DFT results

Pt4CrV in C2/m
functional: PBE
remark: not the ground state
formation enthalpy: -0.38 eV/atom

WGeSi in P4/mmm, Zn at the Si position, doped with 12.5% zinc
functional: PBEsol
mean density of states in a window of roughly ±0.4 eV centred on E_F: 0.266 states/eV per atom

titanium(IV) oxide(0 0 1) slab in Pnma, film thickness 18.0 Å
functional: LAK
CBM depth below vacuum: 3.75 eV
observed: TiO2 (phase not stated): electron affinity = 4.1 eV

Si2CGe in P-4m2, Bi at the Ge position, doped with 12.5% bismuth
functional: PBEsol
mean density of states in a window of roughly ±0.4 eV centred on E_F: 0.203 states/eV per atom

MoW2Ge2Si4 in Cm, Ga at the Si position (next to 2 Ge, 3 Mo, 3 Si and 2 W), substitution level 1/12
functional: vdW-DF-cx
remark: doubtful: it includes the strain energy of another functional's geometry
substitutional energy: 0.52 eV

ordered Ge0.1875Si0.8125 in Pm, Ga at the Si position (site 7 of 13), doped with 3.85% gallium
functional: PBE
length of lattice vector a: 6.761 angstrom
unit-cell edge length b: 3.921 angstrom
c: 13.01 angstrom
change in average atomic volume: 0.690 %

Li2O in Fm-3m, (111) surface, 10.5 Å film
functional: r2SCAN
surface energy per unit area: 0.65 J m-2

L10 NiCu in P4/mmm, (110) surface, 3.5 Å film
functional: BLYP
surface energy per unit area: 1.63 J m-2